Formula, Case, Functional, Remark, Result
RhSi on GaN(0001), -, r2SCAN with HSE06 band edges, this method failed its lab check, E_c − E_F at the interface 0.75 eV; E_F − E_v at the interface 2.40 eV
tellurium replacing silicon at the interface between Ti5Si3(0001) and Si(111), 1.95 x 10^14 cm^-2, r2SCAN meta-GGA, another sort of site lies lower; the contact is strongly strained; a lone dopant may differ; an idealized interface; this method failed its lab check, "energy difference ΔE for Si-site substitution in bulk-like Si, measured from the main interface site 2.16 eV; energy at the substitutional site in the sixth Si atomic layer relative to the main interface site 1.95 eV; energy at the substitutional site in the third Si atomic layer relative to the main interface site 0.89 eV; ΔE (substituting for Si in Si atomic layer 2, relative to the main interface site) 0.20 eV; energy change on moving the impurity from the main interface site to a substitutional site in the first silicon atomic layer 0.00 eV; energy of the interstitial configuration in the interior of the Ti5Si3 layer, measured from the primary interface site 0.21 eV"
"ScSi on Si(110), with segregated Hf", -, r2SCAN with HSE06 band edges, this method failed its lab check, E_c − E_F at the interface 0.42 eV; E_F − E_v at the interface 0.69 eV
cubic Th (100)/tetragonal BaSrTi2O6 (110) [perovskite (100)], -, r2SCAN+rVV10, -, closest atomic contact across the interface 2.48 Å; interface dipole potential -0.44 eV